Computed values

NH3 adsorbed on Mo(110) precovered with 2.9 (CH3)3CN per nm², 1.75 nm² cell by rev-vdW-DF2 -> d_min(N–Mo), adsorbate N to surface Mo 2.31 Å, N–H bond length in the adsorbate 1.02 Å